At the r2SCAN + spin-orbit coupling level, Ag2HgSiTe4 in I-42m shows a valence-band spin splitting of 15 meV, a valence-band spin-splitting coefficient α of 1.7 eV Å, a spin splitting Δ_CB of 8 meV and a linear spin-splitting coefficient of the conduction band of 1.3 eV Å.
At the r2SCAN meta-GGA level, tetragonal Ta2Pt9In in P4/mmm, no. 123 shows an average QTAIM charge of Ta of 1.86 e, an average QTAIM charge of Pt of -0.53 e and an average QTAIM charge of In of 1.04 e.